DFT results

ordered InP₀.₅Sb₀.₅ [No. 156] | GGA-PBE (remark: without LO-TO splitting) | ω_max(Γ): 279 cm-1
HfSeTe [No. 156], 2D form, 1L | optB88-vdW | work function: 4.92 eV
ordered Zn₀.₂₅Cd₀.₇₅S [No. 215] | B3LYP | calculated VBM–CBM gap: 2.79 eV
ordered In₀.₅Ga₀.₂₅Al₀.₂₅As [No. 160], neutral As vacancy (next to 1 Ga and 3 In), simulation box of 32 atoms | r²SCAN (remark: doubtful) | net μ_spin per cell: 0.925 μB